DFT results

NbMo3C2N2 (P3m1), (0001)-plane biaxial strain: +3.6%, cell clamped out of plane
functional: PBEsol
density of states within about 0.2 eV of the Fermi energy: 0.311 states/eV per atom